DFT results

Calculations on one O atom on suspended monolayer hexagonal BN with a 21.8° tilt boundary composed of pentagon and heptagon rings that has B–B bonds (TS for traversing the defect, its two faces distinct once relaxed, one named upper by convention) with r2SCAN+rVV10 (remark: bonds of the sheet break open) yield a height h relative to the sheet's mid-plane (positive above) of -0.09 Å, a Bader net charge Q_O of -1.63 e, a magnetic moment of O inside the projector-augmented-wave sphere of 0.00 μ_B, a nearest-neighbour O(guest)–B(sheet) separation of 1.31 Å, a maximal single-atom displacement in the host sheet of 0.56 Å and a membrane deformation energy of 3.50 eV. Calculations on one Cr atom on free-standing single-layer trigonal-prismatic (1H) MoS$_2$ with one top-face S vacancy, at 2% biaxial tensile strain (in its adsorbed configuration, reached from the upper face) with r2SCAN+rVV10 (remark: this method missed its lab check) yield an out-of-plane position relative to the sheet centre plane of 2.02 Å. With r2SCAN+rVV10, we obtain for lone cadmium adatom on suspended monolayer 1H-WS$_2$ with one W and three of its coordinating S atoms missing, cut from the upper surface (at the energy maximum along the penetration reaction coordinate) an out-of-plane position relative to the sheet centre plane of -0.61 Å, a Bader effective charge of Cd, positive for electron loss of 0.57 e, a Hirshfeld spin moment of Cd of 0.00 μ_B, a net spin moment of 0.0 μ_B, a shortest cadmium–sulfur distance of 2.43 Å and a shortest cadmium–tungsten distance of 2.87 Å. Calculations on single Hf atom on free-standing monolayer 1H-WSe$_2$ with one Se of the top layer substituted by O (at the energy maximum along the penetration reaction coordinate) with r2SCAN+rVV10 (remark: the top is a crossing of two electronic states; the highest hop lies on one face, not in the crossing) yield an out-of-plane position relative to the sheet centre plane of -3.25 Å, a Bader effective charge of Hf, positive for electron loss of 1.09 e, a shortest hafnium–selenium distance of 2.50 Å, a shortest hafnium–tungsten distance of 3.26 Å and a deformation energy, E$_{def}$, of the 2D sheet of 1.09 eV.